monoclinic potassium strontium uranium chloride (K$_2$SrUCl$_8$) (P2/m, #10) / r2SCAN+U / energy above hull 70 meV/atom / density 2.76 g/cm³
C15H15N5O4 (P-1) / r2SCAN+rVV10 / electron mass (at 18° from [1−1−1]) 10 m_e / electron mass (at 18° from [110]) 23 m_e / electron mass (at 17° from [101]) 48 m_e
tetragonal samarium platinum phosphide (Sm$_2$Pt$_6$P$_3$) (I4$_1$/amd, #141) / r2SCAN meta-GGA / interband ε2 (3 eV) 13 / interband ε2 (5 eV) 9.0
orthorhombic La$_5$RhZn$_2$ intermetallic (Pbam, #55) / r2SCAN meta-GGA / absorption of a small sphere in water (400 to 700 nm) 21 μm²/μm³ / absorption of a small sphere in water (700 to 1350 nm) 4.7 μm²/μm³
orthorhombic manganese indium chromium oxide (MnInCrO$_4$) (Imma, #74) / r2SCAN+U / mean Bader basin volume (Mn) 12.6 Å³ / mean Bader basin volume (In) 11.3 Å³ / mean Bader basin volume (Cr) 7.9 Å³ / mean Bader basin volume (O) 13.0 Å³
orthorhombic magnesium manganite (Imma, #74) / r2SCAN+U / nearest neighbours (Mn–O) 1.88 Å / nearest neighbours (Mg–O) 2.04 Å
antifluorite dimagnesium carbide / r2SCAN meta-GGA / shear modulus 88.7 GPa / Young's modulus 205 GPa / Poisson ratio 0.15 / density 2.53 g/cm³ / hydrostatic bulk modulus 98.5 GPa / universal anisotropy index 1.1; vs experimental value: density 2.503 g/cm³ (cubic), bulk modulus 87 GPa (cubic)
Li2C2N8·2H2O (P-1) / r2SCAN+rVV10 / field gradient Vzz (Li) 0.034 ×10²¹ V/m² / field gradient's asymmetry (Li) 0.51 / quadrupole coupling size (Li) 0.033 MHz / highest NQR line (Li) 0.017 MHz / field gradient Vzz (C) -1.06 ×10²¹ V/m² / field gradient's asymmetry (C) 0.97